Simulation summary

When a P substitutional on Se (P_Se) (next to 3 Pt) in Pt1 S6 Se2 Sn3 (P3m1) (1/6 substitution) is calculated with r²SCAN (remark: doubtful: it includes the strain energy of another functional's geometry), the energy of substitution is 0.84 eV.
We ran GGA-PBEsol on a Hg substitutional on Zn (Hg_Zn) (site 2 of 2) in Pd5 Zn4 Zr1 (P4/mmm) (1/16 substitution) and found that its energy of substitution is 1.04 eV.
When an In substitutional on Sn (In_Sn) (next to 2 S and 4 Se) in Pb4 S3 Se3 Sn2 (P1) (1/4 substitution) is calculated with HSE (remark: doubtful: it includes the strain energy of another functional's geometry), the energy of substitution is 0.15 eV.
When Si substituting for Al (site 1 of 2) in RuNiCu2Al4 (Amm2) (1 in 16) is calculated with MACE-MPA-0 (machine-learned potential), the energy of substitution is 0.58 eV.
When a Sn substitutional on Ga (Sn_Ga) in Ga2 Pd1 Y1 (Cmcm) (1/16 substitution) is calculated with PET-OMAD-S (machine-learned potential), the energy of substitution is 0.14 eV.
We ran PET-OMat-S (machine-learned potential) on a Ge substitutional on Ga (Ge_Ga) (site 2 of 2) in Al1 Ga3 P4 (I-42m) (1/15 substitution) and found that its energy of substitution is 0.96 eV.
When a Cl substitutional on F (Cl_F) (site 3 of 3) in F8 Ge2 Zr1 (C2/m) (1/32 substitution) is calculated with rVV10 (remark: doubtful: the cells may differ in a second way, such as a distortion that only some of them made, so their differences needn't come from the stated change), the energy of substitution is 2.32 eV.
We ran mBEEF on an In substitutional on Al (In_Al) in lanthanum aluminate (Imma) (1/12 substitution) (remark: doubtful: it includes the strain energy of another functional's geometry) and found that its energy of substitution is 5.31 eV.
We ran GGA-PBEsol on a Pt substitutional on Cu (Pt_Cu) in Ag5 Cu1 (Amm2) (1/6 substitution) and found that its energy of substitution is -0.42 eV.
When a Pb substitutional on Al (Pb_Al) in Al3 Ca3 Nb1 O14 Si2 (P321) (1/6 substitution) is calculated with WC (remark: doubtful: it includes the strain energy of another functional's geometry), the energy of substitution is 6.80 eV.
When Au substituting for Co in FeCoHfSi2 (I-4m2) (1 in 5) is calculated with r²SCAN, the energy of substitution is 1.58 eV.
When a Pb substitutional on Cd (Pb_Cd) in cadmium tin phosphide chalcopyrite (1/8 substitution) is calculated with GGA-PBEsol, the energy of substitution is 1.55 eV.
We ran vdW-DF2 on a Bi substitutional on Hg (Bi_Hg) (next to 1 Se and 3 Te) in Cd1 Hg3 Se1 Te3 (Amm2) (1/12 substitution) (remark: doubtful: it includes the strain energy of another functional's geometry) and found that its energy of substitution is 0.33 eV.
When a Bi substitutional on Mo (Bi_Mo) (site 2 of 2) in Mo2 Se8 Ta1 Ti1 (Pmm2) (1/8 substitution) is calculated with optB88-vdW (remark: doubtful: it includes the strain energy of another functional's geometry), the energy of substitution is 2.74 eV.
We ran HSE on a P substitutional on C (P_C) in orthorhombic ditungsten carbide (1/8 substitution) and found that its energy of substitution is 2.53 eV.
When a N substitutional on S (N_S) (next to 2 Nb and 1 Ta) in a sheet of Hf1 Nb2 S8 Ta1 (1/24 substitution) is calculated with HSE (remark: doubtful: it includes the strain energy of another functional's geometry), the energy of substitution is 0.34 eV.
We ran PET-OMAD-S (machine-learned potential) on Se substituting for S (site 1 of 2) in Sc4SiS3 (I4/mmm) (1 in 12) and found that its energy of substitution is 0.64 eV.
When a vanadium substitutional on Ni in CuAl2-type Ta2Ni (1/8 substitution) is calculated with GGA-PBEsol, the energy of substitution is 1.46 eV.
When a Pb substitutional on Pt (Pb_Pt) (site 2 of 2) in Al9 Cu4 Pt2 (R3) (1/4 substitution) is calculated with PET-MAD-S 1.6 (machine-learned potential), the energy of substitution is 6.03 eV.
When Cr substituting for Zr (8-fold site) in Mn5Si3-type Zr5Si3 (P63/mcm) (1 in 20) is calculated with r2SCAN+rVV10, the energy of substitution is 1.63 eV.
We ran GGA-PBEsol on a Ge substitutional on Si (Ge_Si) (next to 6 Cu and 3 Mg) in Cu1 Mg1 Si1 (P31m) (1/9 substitution) and found that its energy of substitution is -0.02 eV.
When Lu substituting for Y (next to 1 Sc, 8 Y and 4 Zn) in Y2ScZn (P4mm) (1 in 16) is calculated with HSE, the energy of substitution is 0.01 eV.
We ran LDA on B substituting for Ga in InGa2Al3P6 (P1) (1 in 6) (remark: doubtful: it includes the strain energy of another functional's geometry) and found that its energy of substitution is 1.02 eV.
We ran r²SCAN on a Co substitutional on Ru (Co_Ru) in Ba1 Ru4 Sb12 (Im-3) (1/8 substitution) and found that its energy of substitution is 0.27 eV.